{"compound": "Cu2 Se3 Si1 Te1 Zn1", "space_group": "Cm", "method": "r²SCAN+rVV10", "bulk modulus [GPa]": 70}
{"compound": "Ag6 O8 S1 Si1", "space_group": "I4_1/amd", "system": "neutral silver-site vacancy (V_{Ag}), Ag-rich", "method": "r2SCAN", "energy of formation [eV]": 0.57}
{"compound": "Er1 Pt2 Si2(112)", "space_group": "I4/mmm", "method": "r2SCAN", "surface energy σ [J/m²]": 1.39}
{"compound": "Al2SbP", "space_group": "I-42d", "method": "G₀W₀@r²SCAN", "calculated G0W0 band gap [eV]": 2.06}
{"compound": "Al16 Co7 Ti6", "space_group": "Fm-3m", "method": "r2SCAN", "density [g/cm³]": 4.71, "E_compound − E_competing phases [meV atom⁻¹]": 23, "E_coh [eV atom⁻¹]": 4.58, "density of states at the Fermi level [per eV per atom]": 0.62}
{"compound": "Ag1 In1 Te3 Zn1", "space_group": "I-42d", "system": "neutral tellurium-site vacancy (V_{Te}), Te-rich", "method": "r²SCAN+rVV10", "energy of formation [eV]": 1.91}
{"compound": "B4 Ta2 V1(017)", "space_group": "Immm", "method": "r2SCAN", "WF [eV]": 4.24}
{"compound": "Al4 Fe1 Pu1(211)", "space_group": "Pmma", "method": "r2SCAN", "WF [eV]": 4.05}
{"compound": "Be4 Se1 Te3", "space_group": "P-4m2", "method": "r2SCAN", "cell volume per atom [Å^3/atom]": 21.2}
{"compound": "CaSiF6", "space_group": "Fm-3m", "system": "(100) surface", "method": "r2SCAN", "ionization potential [eV]": 9.31}
{"compound": "Er2MgTe4", "space_group": "Fd-3m", "system": "(100) surface", "method": "r²SCAN+rVV10", "surface energy σ [J/m²]": 0.61}
{"compound": "Ba2 O6 Te1 Zn1(02-27)", "space_group": "R-3m", "method": "r2SCAN", "remark": "may be polar", "surface energy σ [J/m²]": 1.01}